We ran PBE0-D3(BJ)/SMD//B3LYP-D4 with no outer waters on the aqueous conversion of [Y(C2H6O7P2)(H2O)7]⁺ (capped square antiprismatic, singlet, ligand bound by 2 phosphoryl O, protonated at alcohol O and phosphoryl O ×2) to [Y(C2H6O7P2)(H2O)5]⁺ (capped trigonal prismatic, singlet, ligand bound by 2 phosphoryl O, protonated at alcohol O and phosphoryl O ×2) (balanced by liquid water; ligand, in any protonation state: 1-hydroxyethane-1,1-diphosphonate) (remark: not checked against measurements) and found that its ΔG°(25 °C) is -19.2 kJ mol⁻¹. We ran DFT (r2SCAN) on a vacancy–La defect pair (Vac_O–La_Zr) in monoclinic zirconium(IV) oxide (space group P21/c) (q = -1, 3-fold coordinated O site, host O–Zr bond lengths 2.05–2.16 Å) (remark: such values missed their lab check, which had only other elements) and found that its Zr 3d binding energy shift relative to defect-free bulk in the initial-state approximation (single atom 2.7 Å from the defect centre) is -0.86 eV, its Zr 3d binding energy shift relative to defect-free bulk in the initial-state approximation (single atom 2.8 Å from the defect centre) is -0.55 eV and its Zr 3d binding energy shift relative to defect-free bulk in the initial-state approximation (single atom 4.0 Å from the defect centre) is -0.27 eV. When F on O's site in amorphous In-Ga oxide (In:Ga = 1:1) is calculated with HSE06 (relaxed in HSE06) (remark: a learned potential made the glass; not checked against measurements; a lower hop is often missed; one hop doesn't show how mobile it is), the std. dev. over sites of the minimum single-hop F migration energy, charge state +1 is 0.70 eV. We ran DFT (PBEsol) on S at the Σ3 (111)[1-10] symmetric tilt grain boundary in bcc W (1.44 solute atoms/nm²) (remark: the same calculation in r2SCAN missed its lab check) and found that its minimum segregation energy over all sites, relative to the most stable bulk W site (negative if bound) is -2.77 eV. When a kink in the step along [010] on the (100) surface of titanium(III) nitride (space group Fm-3m) (ideal (1×1) termination, via the high-index (13 -1 3) face with a kink every 6.3 Å and 9.1-Å-wide terraces, averaged over its two kinds of kink) is calculated with r2SCAN+rVV10 on rescaled PBEsol geometries (remark: this method missed its lab check; a single point with large forces left, so relaxing it would change the energy; run without spin, though a magnetic state lies lower), the formation energy per kink is 474 meV. We ran r2SCAN+rVV10 on rev-vdW-DF2 geometries on an ordered monolayer of the sulfonic acid C8H18O3S (R-SO3H → RSO3* + H*, R = octyl, H* on a surface anion) on bare rutile SnO2(110) (4.66 molecules per nm², 2 per cell) (remark: this kind of calculation missed its lab check; sensitive to the slab's thickness; such changes were mostly too negative; not every molecule is bonded to the surface) and found that its work function change upon coating (vacuum level shift, no band bending) is -0.77 eV. When an ordered monolayer of the carboxylic acid C12H24O2 (R-COOH → RCOO* + ½ H2, R = undecyl) on uncoated NiAl(110) substrate (molecules packed at 4.33 per nm², 1 to a cell) is calculated with r2SCAN+rVV10 on rev-vdW-DF2 geometries (remark: this kind of calculation missed its lab check; such changes were mostly too negative), the Φ_coated − Φ_uncoated is -1.90 eV. We ran hybrid DFT (HSE06) on W vacancy in freestanding monolayer 2H-WSe2 (remark: a charge is only barely stable; such values missed their lab check) and found that its (0/+) defect level above the top of the valence band is 0.13 eV, its (0/+) defect level below the bottom of the conduction band is 1.95 eV and its (+1/0) transition level referenced to vacuum is -5.35 eV. We ran DFT (PBEsol) on Sr and Zr co-doped wurtzite AlN (4.17% and 4.17% of cation sites, respectively) (zero pressure, single Al44Sr2Zr2N48 SQS realization, uniform (no nucleation or domain walls) switching through the layered hexagonal structure) (remark: the same calculation in r2SCAN+rVV10 missed its lab check; real films switch at far lower fields) and found that its E_c (intrinsic, max. path slope, forward) is 25.2 MV/cm and its E_c,int from the path's maximum slope, backward direction is 24.9 MV/cm. When the reaction O-H* + InMe3 → O-InMe2* + CH4 (first ligand exchange) on OH/H-terminated AlN(10-10), with one OH per surface Al and one H per surface N (cell cross-section 0.93 nm² parallel to the surface) is calculated with RPBE//r2SCAN+rVV10 (remark: not checked against measurements), the E_ads of the unreacted molecule (negative = bound) is 0.14 eV, the reaction energy from separated reactants to separated products is -1.05 eV, the product-complex energy relative to the separated reactants (products adsorbed, not yet desorbed) is -0.95 eV and the desorption energy of the gas-phase product is -0.10 eV. When the reaction Co(tmeda)Cl2* → CoCl2* + tmeda* on Co/Si-terminated CoSi(100) precovered with 14.1 Si per nm² (1.56 nm² cell, tmeda: tetramethylethylenediamine) is calculated with r2SCAN+rVV10//rev-vdW-DF2 (remark: the same calculation in rev-vdW-DF2 missed its lab check on clean surfaces' barriers; the surface itself rearranges; an adsorbed state may be short-lived; a lower path, on which other bonds change too, may exist; only an estimate, as no saddle converged; the slab's lower magnetic state isn't used; further bonds break past the saddle), the E_a from the adsorbed reactant is 1.08 eV. We ran binary-encounter-Bethe (BEB) theory on G0W0 levels//ωB97X-D3(BJ) on gaseous GaH2 (name: gallium dihydride) (remark: this method missed its lab check) and found that its total electron-impact ionization cross section at the peak is 4.57 Å².